When tetragonal dihafnium silicide in I4/mcm, No. 140 (ε_biax = +2.4% in the (001) plane) is calculated with HSEsol, the frequency of the lowest Γ-point optical mode (negative values denote imaginary frequencies) is 103.7 cm⁻¹.

We ran MACE-MPA-0 (machine-learned potential) on orthorhombic ordered ZrTaSi₀.₂₅Ge₀.₇₅ in Amm2, No. 38 and found that its frequency of the lowest Γ-point optical mode (negative values denote imaginary frequencies) is -29.04 cm⁻¹.

We ran rVV10 on trigonal Hf₃Pt₂SSe₉ in P3m1, No. 156 (uniaxial strain ε = -0.5% along [11̄00]) and found that its frequency of the lowest Γ-point optical mode (negative values denote imaginary frequencies) is 12.74 cm⁻¹.

When NiAs-type barium oxide (uniaxial strain ε = -2.4% along [11̄00]) is calculated with rigid-ion Morse (force field), the frequency of the lowest Γ-point optical mode (negative values denote imaginary frequencies) is 84.48 cm⁻¹.

We ran r2SCAN on rhombohedral NaAuF₆ (sodium gold fluoride) in R3̄m, No. 166 (at a pressure of 1.5 GPa) and found that its frequency of the lowest Γ-point optical mode (negative values denote imaginary frequencies) is -72.26 cm⁻¹.

We ran PET-MAD-S 1.6 (machine-learned potential) on WMo3 in Immm and found that its frequency of the lowest Γ-point optical mode (negative values denote imaginary frequencies) is 110.5 cm⁻¹.

When Al3BP3As in Pmm2 (-1% biaxial strain in the (001) plane) is calculated with PBEsol, the frequency of the lowest Γ-point optical mode (negative values denote imaginary frequencies) is 81.48 cm⁻¹, the mean phonon thermal conductivity κ_ph at a temperature of 300 K is 31.54 W m⁻¹ K⁻¹ and the orientation-averaged phonon thermal conductivity at room temperature for isotopically pure material is 31.65 W m⁻¹ K⁻¹.

When orthorhombic ordered Mg₀.₅Cd₀.₅Se₀.₂₅Te₀.₇₅ in Amm2, No. 38 is calculated with r2SCAN, the frequency of the lowest Γ-point optical mode (negative values denote imaginary frequencies) is 30.84 cm⁻¹, the one-third of the trace of the high-frequency dielectric tensor is 5.896 and the directionally averaged long-wavelength refractive index is 2.428.

When tetragonal intermetallic SrTiPt in P4/nmm, No. 129 is calculated with PBEsol, the frequency of the lowest Γ-point optical mode (negative values denote imaginary frequencies) is 77.96 cm⁻¹, the basal-plane resistivity due to electron-phonon scattering at room temperature is 21.05 μΩ cm, the ρ_ph(300 K) along c is 178.9 μΩ cm, the dimensionless electron–phonon coupling λ_el-ph is 0.289 and the electronic mean free path ℓ at room temperature is 5.799 nm.

We ran SevenNet-l3i5 (machine-learned potential) on cubic Ba₄Zr₃PbO₁₂ (barium zirconium lead oxide) in Im3̄m, No. 229 (uniaxial strain ε = +0.8% along [111]) and found that its frequency of the lowest Γ-point optical mode (negative values denote imaginary frequencies) is 29.56 cm⁻¹.

When orthorhombic intermetallic Zr₆Ta₃Ir₂Rh in Cmmm, No. 65 (+2.25% biaxial (100) strain at constant perpendicular cell length) is calculated with PET-OMAD-S (machine-learned potential), the frequency of the lowest Γ-point optical mode (negative values denote imaginary frequencies) is 38.54 cm⁻¹.

When rhombohedral intermetallic TaNb₂Au₆ in R3̄m, No. 166 (at a pressure of 8 GPa) is calculated with HSE06, the frequency of the lowest Γ-point optical mode (negative values denote imaginary frequencies) is 52.50 cm⁻¹.

When rhombohedral Pb₃CdSe₂Te₂ in R3m, No. 160 (keeping the Hg₃CdSe₂Te₂ lattice) is calculated with PET-MAD-S 1.6 (machine-learned potential), the frequency of the lowest Γ-point optical mode (negative values denote imaginary frequencies) is -40.93 cm⁻¹.

When monoclinic ordered ScCuSTe₀.₅Se₀.₅ in Cm, No. 8 is calculated with MACE-MPA-0 (machine-learned potential), the frequency of the lowest Γ-point optical mode (negative values denote imaginary frequencies) is 67.41 cm⁻¹.

When orthorhombic tin dioxide in Pbca, No. 61 (ε_biax = +1% in the (001) plane) is calculated with SevenNet-l3i5 (machine-learned potential), the frequency of the lowest Γ-point optical mode (negative values denote imaginary frequencies) is 62.58 cm⁻¹.

We ran PET-OMat-S (machine-learned potential) on trigonal TiSi₅C₆ in P3m1, No. 156 and found that its frequency of the lowest Γ-point optical mode (negative values denote imaginary frequencies) is 89.87 cm⁻¹.

When hexagonal intermetallic AuGa in P6₃/mmc, No. 194 is calculated with HSE06, the frequency of the lowest Γ-point optical mode (negative values denote imaginary frequencies) is 51.08 cm⁻¹.

When trigonal Sr₂TeI₂ in P3̄m1, No. 164 (ε_biax = +2% in the (0001) plane) is calculated with LDA, the frequency of the lowest Γ-point optical mode (negative values denote imaginary frequencies) is 47.44 cm⁻¹.

When tetragonal intermetallic Sr₂BaAl in P4mm, No. 99 is calculated with vdW-DF, the frequency of the lowest Γ-point optical mode (negative values denote imaginary frequencies) is 56.78 cm⁻¹.

We ran PBEsol on tetragonal intermetallic RuCoNiAl₃ in P4mm, No. 99 (ε_biax = +1% in the (110) plane) and found that its frequency of the lowest Γ-point optical mode (negative values denote imaginary frequencies) is 132.6 cm⁻¹.

When orthorhombic Ga₃BNAs₃ in Amm2, No. 38 is calculated with PBEsol, the frequency of the lowest Γ-point optical mode (negative values denote imaginary frequencies) is 70.95 cm⁻¹.

We ran PBEsol on trigonal ordered SnSi₁.₅Ge₀.₅C₂ in P3m1, No. 156 (uniaxial strain ε = +0.5% along [112̄0]) and found that its frequency of the lowest Γ-point optical mode (negative values denote imaginary frequencies) is 67.96 cm⁻¹.

We ran PBEsol on CdN6 in C2 (at 10 GPa) and found that its frequency of the lowest Γ-point optical mode (negative values denote imaginary frequencies) is 36.09 cm⁻¹, its one-third of the trace of the high-frequency dielectric tensor is 4.778 and its directionally averaged long-wavelength refractive index is 2.186.

We ran MACE-MPA-0 (machine-learned potential) on cubic silicon diselenide in Pa3̄, No. 205 and found that its frequency of the lowest Γ-point optical mode (negative values denote imaginary frequencies) is 51.37 cm⁻¹.